First-principles data

RPA@r²SCAN gives VAu (P4/mmm) a formation energy per atom of 0.04 eV per atom.